antipolar o-Hf₀.₅Zr₀.₅O₂ (Pbca) with 12.5% La cation substitution compensated by 3.12% vacancies on the O sublattice, in-plane cell vectors of the polar phase's (111) plane scaled by 0% biaxial strain, own orientation of lowest energy, one special quasi-random Hf₁₄Zr₁₄La₄O₆₂ cell / DFT-PBEsol (remark: not checked against measurements) / shortest axis of the pseudocubic unit cell: 5.076 Å / middle pseudocubic lattice parameter: 5.161 Å / length of the longest pseudocubic cell edge: 5.276 Å
Ru(hfac)2(CO)2 adsorbed on Ru(0001) precovered with 5.0 O per nm², 1.59 nm² cell, hfac: hexafluoroacetylacetonate / rev-vdW-DF2 (remark: this method missed its lab check on clean surfaces) / chemisorption or physisorption energy (negative if bound): -2.26 eV / E_ads − E_ads(clean surface), positive if weaker: 1.09 eV
bare InP(110) surface, C atom (in C2H5; bonded to 3 H and C) of the adsorbed product of the step ZnEt2 → ZnEt* + Et*, adsorption density 0.68 nm⁻² / r2SCAN ΔSCF on r2SCAN+rVV10 geometries (remark: not checked against measurements; the product may have lower forms) / ΔBE(C 1s) relative to the C bonded to 3 H and C in gaseous diethylzinc: -1.13 eV / initial-state part of the C 1s shift (relative to C bonded to 3 H and C in gaseous ZnEt2): 0.48 eV / relaxation (final-state) contribution to the C 1s core-level shift relative to C bonded to 3 H and C in gaseous Zn(C2H5)2: -1.61 eV
gas-phase silylation Cu(dmap)2 + Si2H6 → Cu(SiH3)(dmap) + SiH3OCH(CH2N(CH3)2)(CH3), dmap: 1-dimethylamino-2-propoxide / ωB97X-D3(BJ) / entropy of reaction at 298 K and 1 bar: 46.1 J/(mol K) / ΔZPE_rxn: 3.8 kJ mol⁻¹